Calculated properties

Calculations on Sr3(BO3)2 (Pnnm) with r²SCAN yield an electronic permittivity of 2.82, an ionic permittivity of 5.48, a refractive index of 1.68, a birefringence of 0.022, a reflectance below the gap of 0.064 and an electronic polarisability of 14.4 Å³ per formula unit. Calculations on K2Na4Co2O5 (P42/mnm) with HSE yield an electronic permittivity of 3.02, a refractive index of 1.74, a birefringence of 0.028, a reflectance below the gap of 0.072 and an electronic polarisability of 19.6 Å³ per formula unit. Calculations on Bi2(CO3)3 (I213) with r²SCAN yield an electronic permittivity of 3.36, a refractive index of 1.83, a birefringence of 0.000, a reflectance below the gap of 0.086, an electronic polarisability of 21.9 Å³ per formula unit and a highest polar longitudinal frequency of 1526 cm-1. With HSE, we obtain for Ba₂AgBi (#225) an electronic permittivity of 25.5, a refractive index of 5.05, a birefringence of 0.000, a reflectance below the gap of 0.448 and an electronic polarisability of 30.9 Å³ per formula unit. With HSE, we obtain for Sr₃MnTi₂O₉ (#164) an electronic permittivity of 5.52, a refractive index of 2.35, a birefringence of 0.001, a reflectance below the gap of 0.162 and an electronic polarisability of 25.0 Å³ per formula unit. Calculations on Ba₂Sm₂Fe₄O₁₁ (#65) with r2SCAN+U and HSE06 yield an electronic permittivity of 5.11, an ionic permittivity of 27.4, a refractive index of 2.26, a birefringence of 0.050, a reflectance below the gap of 0.149 and an electronic polarisability of 33.1 Å³ per formula unit. With r²SCAN, we obtain for RbK₂TbV₂O₈ (#164) an electronic permittivity of 3.17, an ionic permittivity of 7.18, a refractive index of 1.78, a birefringence of 0.017, a reflectance below the gap of 0.079 and an electronic polarisability of 23.5 Å³ per formula unit. Calculations on BaTeF₆ (#43) with HSE yield an electronic permittivity of 2.38, a refractive index of 1.54, a birefringence of 0.023, a reflectance below the gap of 0.045 and an electronic polarisability of 9.69 Å³ per formula unit. Calculations on MoP₂O₈ (#18) with r2SCAN and r2SCAN+rVV10 yield an electronic permittivity of 2.97, an ionic permittivity of 3.39, a refractive index of 1.72, a birefringence of 0.085, a reflectance below the gap of 0.071 and an electronic polarisability of 12.9 Å³ per formula unit. With r2SCAN+U+rVV10 and HSE06, we obtain for Fe(AsF3)2(AsF6)2 (P21/c) an electronic permittivity of 2.11, an ionic permittivity of 2.83, a refractive index of 1.45, a birefringence of 0.006, a reflectance below the gap of 0.034 and an electronic polarisability of 20.2 Å³ per formula unit. Calculations on Ba2OI2 (Ibam) with r2SCAN and r2SCAN+rVV10 yield an electronic permittivity of 3.72, an ionic permittivity of 5.08, a refractive index of 1.93, a birefringence of 0.026, a reflectance below the gap of 0.101 and an electronic polarisability of 20.1 Å³ per formula unit. With HSE, we obtain for CaWF₅ (#15) an electronic permittivity of 2.22, a refractive index of 1.49, a birefringence of 0.025, a reflectance below the gap of 0.039 and an electronic polarisability of 7.70 Å³ per formula unit. Calculations on MgMoTeO₆ (#18) with r2SCAN and r2SCAN+rVV10 yield an electronic permittivity of 4.23, an ionic permittivity of 10.1, a refractive index of 2.06, a birefringence of 0.312, a reflectance below the gap of 0.119 and an electronic polarisability of 14.4 Å³ per formula unit. Calculations on scheelite-type YCrO₄ with r2SCAN+U and HSE06 yield an electronic permittivity of 4.63, an ionic permittivity of 11.3, a refractive index of 2.15, a birefringence of 0.068, a reflectance below the gap of 0.133 and an electronic polarisability of 9.20 Å³ per formula unit. With r²SCAN, we obtain for Ag2HgSiSe2S2 (C2) an electronic permittivity of 7.66, an ionic permittivity of 6.38, a refractive index of 2.77, a birefringence of 0.120, a reflectance below the gap of 0.220 and an electronic polarisability of 31.5 Å³ per formula unit. With r2SCAN and PBEsol+U, we obtain for Ga₄NbO₈ (#12) an electronic permittivity of 4.47, an ionic permittivity of 9.15, a refractive index of 2.11, a birefringence of 0.221, a reflectance below the gap of 0.128 and an electronic polarisability of 19.1 Å³ per formula unit. With r2SCAN+U and HSE06, we obtain for MgCoSiO4 (Pnma) an electronic permittivity of 3.07, an ionic permittivity of 4.52, a refractive index of 1.75, a birefringence of 0.016, a reflectance below the gap of 0.075 and an electronic polarisability of 7.14 Å³ per formula unit. In the lab, AlN (P63mc) shows an electronic permittivity of 4.6 and a refractive index of 2.15 (at 413.3 nm). Calculations on B1 AlN with r²SCAN yield an electronic permittivity of 4.75, an ionic permittivity of 13.1, a refractive index of 2.18, a birefringence of 0.000, a reflectance below the gap of 0.138 and an electronic polarisability of 2.18 Å³ per formula unit. With r2SCAN+U and HSE06, we obtain for rosiaite-type MnSb₂O₆ an electronic permittivity of 3.68, an ionic permittivity of 7.00, a refractive index of 1.92, a birefringence of 0.163, a reflectance below the gap of 0.099 and an electronic polarisability of 12.4 Å³ per formula unit. Calculations on SrCaTeSe (#160) with r2SCAN and r2SCAN+rVV10 yield an electronic permittivity of 5.35, an ionic permittivity of 5.45, a refractive index of 2.31, a birefringence of 0.007, a reflectance below the gap of 0.157 and an electronic polarisability of 17.6 Å³ per formula unit. Calculations on FeSb(PO₄)₂ (#11) with HSE yield an electronic permittivity of 3.65, a refractive index of 1.91, a birefringence of 0.191, a reflectance below the gap of 0.098 and an electronic polarisability of 16.7 Å³ per formula unit. Calculations on NaPrO₂ (#141) with r²SCAN yield an electronic permittivity of 3.68, an ionic permittivity of 14.4, a refractive index of 1.92, a birefringence of 0.014, a reflectance below the gap of 0.099 and an electronic polarisability of 7.17 Å³ per formula unit. With HSE, we obtain for thortveitite-type Cd₂V₂O₇ an electronic permittivity of 3.97, a refractive index of 1.99, a birefringence of 0.035, a reflectance below the gap of 0.110 and an electronic polarisability of 18.4 Å³ per formula unit. Calculations on BaNiF6 (R-3m) with r2SCAN+U (remark: has imaginary modes) yield an electronic permittivity of 2.87, a refractive index of 1.69, a birefringence of 0.058, a reflectance below the gap of 0.066, an electronic polarisability of 9.88 Å³ per formula unit and a highest polar longitudinal frequency of 686 cm-1.